Computed values

Formula; Space group; Case; Theory; Remark; Result
Ba2SrTeO6; C2/m; (001) surface plane, terminated by half a layer of Sr over O; r2SCAN meta-GGA; -; "E_CBM − E_SS (lowest unoccupied surface state) 1.72 eV; tensile surface stress τ averaged over in-plane directions 1.0 N/m"
VSe5; Cmcm; (001) surface, ending in Se over Se and, on the other side, ending in Se over VSe; r2SCAN+rVV10; -; "average surface formation energy 0.42 J/m²; azimuthally averaged mean surface stress (tensile > 0) 0.9 N/m"
NixCu1−xNb2O6 (x = 0.917); Pbcn; random-alloy phase; r2SCAN+U; -; "mean nearest-neighbour Ni–O distance 2.07 Å; mean nearest-neighbour Cu–O distance 2.07 Å"
RhSi3P3; P21; (001) surface, ending in P over SiP, from the bulk band edges; r2SCAN meta-GGA; -; VBM depth below vacuum 5.7 eV
Li3AlN2; Ia-3; point defect Li_Al; r2SCAN with HSE06 band edges; -; "ZPL (e⁻ capture at q = -1) 2.27 eV; reorganisation energy λ for electron capture by a centre of charge -1 0.59 eV; avg. phonon energy (e⁻ capture at q = -1) 78 meV; lower-bound estimate of the Huang–Rhys parameter S for electron trapping in charge state -1 7.5; classical barrier for nonradiative electron capture in the -1 charge state 1.21 eV; photoluminescence peak energy for radiative recombination of a conduction-band electron with the defect in charge state -1 1.68 eV"
3C-GaP; -; (O_P + O_P) complex; HSE06 hybrid DFT; -; "metastable trap level E_t − E_v (+2/+1) 0.89 eV; metastable trap depth E_c − E_t (+2/+1) 1.35 eV; metastable trap level E_t − E_v (-1/-2) 1.99 eV; metastable trap depth E_c − E_t (-1/-2) 0.24 eV"
C6H3Cl2OTl; P21/c; point defect N_O, in equilibrium with the phases into which the crystal would decompose; r2SCAN+rVV10 with HSE06 band edges; further charges may be stable; defect formation energy E^f for a mid-gap Fermi level 2.44 eV
InAl2As3; Cc; point defect Tm_In, in the growth that favours it most; r2SCAN+rVV10 with HSE06 band edges; -; defect formation energy E^f for a mid-gap Fermi level 1.89 eV